DFT results

Crystal; Space group; Case; Functional; Remark; E_vac − E_CBM [eV]
Sr2NiO3Cl; -; (100) thin film, t ≈ 8 Å, outermost Ni atoms replaced with Mn; hybrid DFT (HSE06); -; 4.20
TiVO4; -; (110) thin film, ~14 Å slab cut parallel to {112} of the tetragonal parent structure, with Se occupying the outermost O sites; DFT (r2SCAN); doubtful: the cell isn't fully relaxed; 5.31
LiCl; -; (110) thin film, t ≈ 12 Å, outermost Li atoms replaced with Ag; hybrid DFT (HSE06); -; 3.41
Ag2InBS4; I-4; (100) surface, 8.3 Å film; hybrid DFT (HSE06); -; 3.74
SrHOBr; C2/m; (010) surface, 8.5 Å film; HISS; -; 1.40
ZnSnPSb; Cc; (010) surface, 12.7 Å film; DFT (r2SCAN); -; 4.42
rhombohedral Sr2P(11-20) surface; R-3m, No. 166; film 8.9 angstroms in thickness; hybrid DFT (HSE06); -; 2.42
tetragonal Rb2HgGeSe4(100) surface; I-4, No. 82; film 7.7 angstroms in thickness; DFT (r2SCAN); -; 3.61
orthorhombic BeCd2SeTe2(010) surface; Imm2, No. 44; film 6.4 angstroms in thickness; DFT (r2SCAN); -; 3.84
stannite-type CuZn2InS4(100) surface; -; film 13.6 angstroms in thickness; DFT (PBEsol); -; 3.84
cubic YFeF6(001) surface; Fm-3m, No. 225; film 8.2 angstroms in thickness; DFT (r2SCAN); -; 6.01
β1-K2UF6(10-10) surface; -; film 5.7 angstroms in thickness; HISS; -; 0.72
orthorhombic Mg2Cd3S3Se2(100) surface; Imm2, No. 44; film 6.2 angstroms in thickness; HISS; -; 3.45
CuMoO4-III(001) surface; -; film 17.4 angstroms in thickness; hybrid DFT (HSE06); not the ground state; 5.27
GaAl4N5; Immm; (001) surface, 7.2 Å film; LAK; -; 3.54
monoclinic LaCO(010) surface; C2/m, No. 12; film 5.9 angstroms in thickness; HSE06@PBE; -; 0.83
CdI2-type VBr2; P-3m1; sheet, 1 layer; r2SCAN+D3(BJ); not the ground state; 2.97
V2SnO6; P-31m; (11-20) surface, 4.9 Å film; DFT (r2SCAN); -; 5.26
Bi2OS2; C2/m; sheet, 1 layer; TASK; -; 2.49
BeCd2ZnS4; R3m; (11-20) surface, 9.6 Å film; HSE03; -; 3.66
RbHS; R3m; (11-20) surface, 12.9 Å film; r2SCAN+D3(BJ); -; 1.24
SrCuCo2F8; Cmmm; (010) surface, 3.6 Å film; hybrid DFT (HSE06); -; 5.39
orthorhombic SrCa2Te3(001) surface; Immm, No. 71; film 20.4 angstroms in thickness; DFT (PBEsol); -; 3.25
orthorhombic HgZnS2(010) surface; Pna2_1, No. 33; film 15.9 angstroms in thickness; r2SCAN+SOC; -; 4.50
rhombohedral Pb3SnS3Se(11-20) surface; R3m, No. 160; film 8.4 angstroms in thickness; DFT (LDA); -; 3.70
brannerite-type UTi2O6(110) surface; -; film 3.4 angstroms in thickness; DFT (r2SCAN); -; 3.57
hexagonal CsNiI3(10-10) surface; P6_3/mmc, No. 194; film 20.5 angstroms in thickness; r2SCAN+rVV10; not the ground state; 3.69
orthorhombic FeAsO4(100) surface; Pmn2_1, No. 31; film 11.6 angstroms in thickness; hybrid DFT (HSE06); not the ground state; 5.94
cubic Cs2KIrF6(110) surface; Fm-3m, No. 225; film 6.4 angstroms in thickness; hybrid DFT (HSE06); -; 1.42
rhombohedral MgCd2Hg2Te5(11-20) surface; R3m, No. 160; film 9.2 angstroms in thickness; r2SCAN+D4; -; 3.96
monoclinic Zn2Ge3O8(100) surface; C2/m, No. 12; film 9.6 angstroms in thickness; HISS; -; 2.49
Ba2CdSb2; Cmc21; (100) surface, 4.9 Å film; DFT (LDA); -; 1.80